Calculated properties

amorphous In-Ga oxide (In:Ga = 1:1), Ga atom (bonded to 4 O; to 5 O without the defect; 2.48 Å from the defect) at an O vacancy holding one H (charge +1; as H on metal; the missing O was bonded to 1 In and 3 Ga; nearest metals Ga at 1.8 Å, In at 2.0 Å, Ga at 2.5 Å, Ga at 2.7 Å and Ga at 3.0 Å) by r2SCAN meta-GGA (remark: not checked against measurements; a learned potential made the glass; without the cell's charged background, about 0.2 eV higher per unit of positive charge; with the core hole its sign may differ) -> initial-state contribution to the Ga 1s binding energy shift from the average over Ga atoms in the defect-free film 0.24 eV, initial-state contribution to the Ga 1s binding energy shift, referenced to the same atom with no defect present 0.13 eV
α-quartz SiO2 [P3221], C on Si's site, charge -1, spin 1/2, about C1 symmetry, nucleus: C with 3 O at 1.33 to 1.36 Å, part of the defect and with the most spin by r2SCAN on HSE06 geometries (remark: this charge is never the stable one; in a test radical the isotropic part was over 25% off the all-electron value) -> A_iso(¹³C) 477 MHz, dipolar ¹³C hyperfine coupling constant T (A∥ = a_iso + 2T) 74.8 MHz
unsupported (101) thin film of I41/amd anatase TiO2 with a thickness of 4 metal-atom layers, double-sided adsorption, 2 HF per side per (2×1) cell of 39 Å² by LDA on r2SCAN+rVV10 geometries (remark: not checked against measurements; these methods wrongly put other TiO2 phases below rutile) -> E − E(bulk P42/mnm rutile + free HF) at 0 K -174.7 meV per cation, energy of the bulk counterpart above bulk rutile (P42/mnm) -35.8 meV per cation
the gas-phase reaction SnBr3 → SnBr2 + Br by ωB97M(2)//PBE0-D3(BJ) -> BDE at 298 K 137.0 kJ/mol
t-HfO2:Sc (P42/nmc) with 6.25% Sc on the cation sublattice and 1.56% charge-compensating V_O on the O sublattice, Hf30Sc2O63 SQS supercell, one configuration, matched to the polar phase's (001) plane at -3% biaxial strain, own lowest-energy orientation by r2SCAN+rVV10 (remark: not checked against measurements) -> ε_∞ (mean) 4.75
F-terminated Si(100)-(2×1) (one F per dimer atom), recoil ejection of F from the surface, kick 50° from the outward normal at a random open azimuth to the F atom, which has 1 F-Si bond to the surface and is outermost, 1.18 nm² cell at 0 K by RPBE on r2SCAN geometries (remark: the same calculation in r2SCAN missed its lab check on differences between elements' cohesive energies) -> energy cost of removing a neutral fluorine atom with all atomic positions fixed 5.50 eV
gas-phase reaction Ge(OiPr)2 → GeH(OiPr) + Me2CO by PBE0-D3(BJ) (remark: not checked against measurements) -> reaction enthalpy ΔH_r at T = 298 K 156.8 kJ/mol, ΔS(298 K, 1 bar) for the reaction 181 J/(mol K)
OH adsorbed on Mo(110) precovered with 1.7 PhEt per nm², 1.75 nm² cell, PhEt: ethylbenzene by rev-vdW-DF2 (remark: the search may have missed a lower arrangement of the layer) -> d_min(O–Mo), adsorbate O to surface Mo 2.15 Å, O–H bond distance in the adsorbate 0.97 Å
bare Cu(111), reaction HfCp(NMe2)3 → Hf(C5H5)(NMe2)2* + NMe2* (HfCp(NMe2)3 = (cyclopentadienyl)tris(dimethylamido)hafnium) at a full inhibitor layer of iodoethane (bound by EtI → C2H5* + I*; 2.7 per nm²), 1.48 nm² cell by optB88-vdW//r2SCAN+rVV10 (remark: not checked against measurements; a structure isn't fully relaxed; from a constrained structure, not a true saddle; the inhibitors move aside, over an unknown barrier) -> TS energy relative to separated reactants 1.07 eV, reaction barrier from the adsorbed state 2.02 eV, inhibitor-induced shift in transition-state energy (inhibited minus uninhibited surface, each at its best site) 1.46 eV
the gas-phase dissociative electron attachment e⁻ + AuMe → Au + CH3⁻ by PBE0-D3(BJ)//ωB97X-D3(BJ) (remark: not checked against measurements) -> 0 K thermochemical limit for the reaction 2.64 eV
amorphous Si3N4 film surface with NH2 and NH site densities of 4.3 and 4.3 nm⁻², respectively, full inhibitor layer of methanesulfonic acid (bound by MeSO3H + NH2* → CH3SO3* + NH3), 1.16 nm² periodic slab, molecular surface concentration 3.4 nm⁻² by HSE06-D3(BJ)//r2SCAN+rVV10 (remark: r2SCAN+rVV10 missed its lab check on layers' densities and losses; one patch of a glass that a learned potential made; the slab has a lower form) -> mean per-molecule reaction energy (ΔE) -1.01 eV, ΔE_r of re-attaching the weakest-held molecule -0.89 eV
e + AsF4 → F + AsF3+ + 2e (dissociative ionization, gas phase) by ωB97M-V//ωB97X-D3(BJ) (remark: not checked against measurements) -> 0 K thermochemical limit for the reaction 13.75 eV
amorphous InGaZnO4 with 6.9×10¹⁴ OH/cm², reaction Hf(NMe2)4 → Hf(NMe2)3* + NMe2* (Hf(NMe2)4 = tetrakis(dimethylamido)hafnium), 1.16 nm² supercell, gas pressure 10 Pa by transition-state theory on rev-vdW-DF2//r2SCAN+rVV10 (remark: this method missed its lab check on sticking probabilities; a lower, reacted state exists; crowded by its periodic images; one patch of a glass that a learned potential made; the saddle may be that of another motion; the slab has a lower form; with estimated vibrations) -> base-10 logarithm of the unimolecular rate constant from the adsorbed state in s⁻¹ at 250 °C 3.9
rutile TiO2 with 4 Hf for Ti in 8 formula units, one quasi-random cell, stress-free, space group Cm, the ideal rutile cell's axes a ≤ b by r2SCAN+rVV10 (remark: not checked against measurements) -> a-axis lattice constant 4.715 Å, unit-cell dimension b 4.715 Å, lattice parameter c 3.090 Å, volume per f.u. 34.34 Å^3, maximum lattice angle deviation from 90° 0.7 °
the gas-phase reaction GeH3(OtBu) → GeH2 + tBuOH by transition-state theory on ωB97M-V//PBE0-D3(BJ) (remark: not checked against measurements) -> log10[k∞(200 °C)/s⁻¹] -12.5, log10[k∞(300 °C)/s⁻¹] -7.9, log10[k∞(400 °C)/s⁻¹] -4.7
elementary step SiH3SiH2* + * → SiH3* + SiH2* on W(110) by harmonic transition-state theory on optB88-vdW//rev-vdW-DF2 (remark: the same calculation in rev-vdW-DF2 missed its lab check on barriers; an adsorbate has partly split; the path may rise further; the barrier may be far too high, as the path may not begin at the reactant's lowest pose; only an estimate, as no saddle converged; further bonds break past the saddle) -> log10(k_1/s⁻¹), forward step, T = 200 °C -7.3, log10(k_1/s⁻¹), forward step, T = 300 °C -3.6, log10(k_1/s⁻¹), forward step, T = 400 °C -0.9